First-principles data

Experimentally, CdF2 (Fm-3m) has an ionisation energy of 11.7 eV (photoemission threshold, Ar-sputtered and annealed surface, UPS). At the LDA level, the (110) surface plane of fluorite CdF2 (3.8 Å thick film) shows an ionization potential of 8.26 eV. According to PBEsol, the (001) surface of wolframite-type ScTaO4 in P2/c (7.6 Å film) has an ionization potential of 6.30 eV. At the PBE level, the (11-20) surface of In2Al3P2As3 in R3m (8.2 Å film) shows an ionization potential of 5.31 eV. At the r2SCAN+rVV10 level, the (11-20) surface plane of AlBN2 in P3m1 (8.6 Å thick film) shows an ionization potential of 5.36 eV. At the PBE+D3(BJ) level, a sheet of WSSe in P-3m1 (3 layers) (remark: doubtful) shows an ionization potential of 5.18 eV. According to PBE+D3(BJ), the (11-20) surface plane of Cu2AlGaO4 in P-3m1 (5.9 Å thick film) has an ionization potential of 5.00 eV. According to HSE06, the (010) surface plane of SnGeN2 in Ima2 (11.7 Å thick film) has an ionization potential of 4.82 eV. At the LAK level, the (001) surface plane of beta-TaNO (10.1 Å thick film) shows an ionization potential of 7.18 eV. According to PBE+D3(BJ), the (11-20) surface plane of Sn4C3Ge in R3m (3.8 Å thick film) has an ionization potential of 4.95 eV. At the PBEsol level, a sheet of InSb3Se4S2 (remark: doubtful) shows an ionization potential of 5.24 eV. According to vdW-DF-cx, the (100) surface plane of Al5P4As in Imm2 (7.8 Å thick film) has an ionization potential of 5.53 eV. According to PBE+D3, a sheet of Bi4S3Te3 in C2/m (1 layer) has an ionization potential of 5.45 eV. According to PBE, a thin (110)-oriented layer of SrS (thickness t ≈ 8 Å) has an ionization potential of 4.18 eV. At the AM05 level, the (11-20) surface plane of KYS2 in R-3m (4.0 Å thick film) shows an ionization potential of 5.10 eV. At the PW91 level, the (100) surface plane of orthorhombic MgSiN2 (13.3 Å thick film) shows an ionization potential of 4.82 eV. At the HSE06@PBE level, the (11-20) surface plane of CdHgZn2S4 in P3m1 (8.0 Å thick film) shows an ionization potential of 6.67 eV. At the PBE level, a sheet of InTe shows an ionization potential of 5.40 eV. According to r2SCAN+D3(BJ), an atomically thin sheet of MnBi2Te4 in R-3m (1-layer) has an ionization potential of 5.04 eV. At the TPSS level, the (010) surface plane of LiCaN in Pnma (3.6 Å thick film) shows an ionization potential of 2.28 eV. According to PBE+D3, a thin (11-20)-oriented layer of InGaNAs (slab thickness of about 8 Å, indexed in the ordered cell, As atoms nearest the surface replaced with P) has an ionization potential of 5.25 eV. At the HSE06+D3(BJ) level, the (11-20) surface plane of SrCaO2 in P-6m2 (5.1 Å thick film) shows an ionization potential of 3.21 eV. At the PBE level, the (100) surface plane of ZnSiO3 in C2/m (11.8 Å thick film) shows an ionization potential of 6.35 eV. At the PBEsol level, the (11-20) surface plane of Y2ScAlO6 in R-3 (10.9 Å thick film) shows an ionization potential of 6.03 eV. At the LDA level, the (11-20) surface plane of CdHgSTe in P3m1 (4.4 Å thick film) shows an ionization potential of 5.71 eV.